According to DFT-r2SCAN, As2Be2KLi (space group P-3m1) has an average electron effective mass of 0.53 m₀.